Computed values

With MS-PBEl, we obtain for MgVRu2 [P4/mmm] a theoretical band gap of 0.0 eV.